Computed values

According to PET-OMAD-S (machine-learned potential), a neutral vacant C site (VC) in Ca2Ni2GaC (Immm, no. 71) (vs. pure elements, 24 atoms/cell) has a formation energy of 0.74 eV.